Calculated properties

## amorphous mixed oxide of indium, gallium and zinc in the atomic proportions 4:1:1, O atom (bonded to 4 In; 3.70 Å from the defect) at interstitial H (charge +1; as a hydroxyl; nearest metals Zn at 2.4 Å, Ga at 2.5 Å, In at 2.6 Å, In at 2.8 Å and In at 2.9 Å)
r2SCAN results
remark: such values missed their lab check; a learned potential made the glass
electric quadrupole coupling constant C_Q of the O-17 nucleus: -2.40 MHz
asymmetry η<sub>Q</sub> of the quadrupole coupling tensor: 0.74

## amorphous In-Zn oxide (In:Zn = 1:2), O atom (bonded to 1 In and 3 Zn; 3.69 Å from the defect) at interstitial H (charge +1; as a hydroxyl; nearest metals Zn at 2.2 Å, Zn at 2.5 Å, In at 2.6 Å, In at 2.6 Å and In at 2.8 Å)
LAK on r²SCAN geometries results
remark: such values missed their lab check; a learned potential made the glass
electric quadrupole coupling constant C_Q of the O-17 nucleus: 2.09 MHz

## amorphous mixed oxide of indium, gallium and zinc in the atomic proportions 3:2:1, O atom (bonded to 2 In and 1 Zn; to 3 In and 1 Zn without the defect; 3.96 Å from the defect) at an O vacancy holding one H (charge -1; as H on metal; the missing O was bonded to 2 In and 1 Ga; nearest metals Ga at 1.9 Å, In at 2.3 Å, In at 2.3 Å, In at 3.3 Å and In at 3.5 Å)
HSE06 on r²SCAN geometries results
remark: such values missed their lab check; a learned potential made the glass; it may ionize in a larger cell; metals trap two of the electrons, and in HSE06 such forms are almost never as stable as charge +1
electric quadrupole coupling constant C_Q of the O-17 nucleus: 5.01 MHz

## amorphous mixed oxide of indium, gallium and zinc in the atomic proportions 1:2:1, O atom (bonded to 1 In and 3 Zn; 2.92 Å from the defect) at an O vacancy holding two H (charge 0; as two H on metals; the missing O was bonded to 2 In, 1 Ga and 1 Zn; nearest metals Zn at 2.1 Å, In at 2.2 Å, Ga at 2.3 Å, In at 2.4 Å and In at 3.3 Å)
r2SCAN results
remark: such values missed their lab check; a learned potential made the glass
electric quadrupole coupling constant C_Q of the O-17 nucleus: -1.88 MHz
asymmetry η<sub>Q</sub> of the quadrupole coupling tensor: 0.88

## amorphous In-Ga mixed oxide with a molar In-to-Ga ratio of 1:5, O atom (bonded to 1 In and 2 Ga; 2.66 Å from the defect) at an O vacancy holding one H (charge +1; as H on metal; the missing O was bonded to 3 Ga; nearest metals Ga at 1.9 Å, Ga at 2.2 Å, Ga at 2.5 Å, Ga at 3.4 Å and Ga at 3.4 Å)
LAK on r²SCAN geometries results
remark: such values missed their lab check; a learned potential made the glass; includes a lasting rearrangement of the glass
electric quadrupole coupling constant C_Q of the O-17 nucleus: 4.76 MHz

## amorphous mixed oxide of indium, gallium and zinc in the atomic proportions 2:3:1, O atom (bonded to 1 In and 2 Ga; 2.63 Å from the defect) at interstitial H (charge -1; as a hydroxyl; nearest metals Ga at 2.3 Å, Ga at 2.3 Å, Ga at 2.7 Å, In at 2.8 Å and In at 2.9 Å)
LAK on r²SCAN geometries results
remark: such values missed their lab check; a learned potential made the glass; metals trap two of the electrons, and in HSE06 such forms are almost never as stable as charge +1
electric quadrupole coupling constant C_Q of the O-17 nucleus: 5.33 MHz

## amorphous Ga-Zn mixed oxide with a molar Ga-to-Zn ratio of 1:5, O atom (bonded to 3 Ga; 3.87 Å from the defect) at interstitial H (charge +1; as a hydroxyl; nearest metals Ga at 2.5 Å, Zn at 2.6 Å, Zn at 2.9 Å, Zn at 2.9 Å and Zn at 3.0 Å)
r2SCAN results
remark: such values missed their lab check; a learned potential made the glass
electric quadrupole coupling constant C_Q of the O-17 nucleus: 6.04 MHz
asymmetry η<sub>Q</sub> of the quadrupole coupling tensor: 0.38

## amorphous In-Ga oxide (In:Ga = 1:2), O atom (bonded to 1 In and 1 Ga at 1.77 to 2.01 Å), defect-free, quenched sample 4
LAK on r²SCAN geometries results
remark: such values missed their lab check; a learned potential made the glass
electric quadrupole coupling constant C_Q of the O-17 nucleus: -5.77 MHz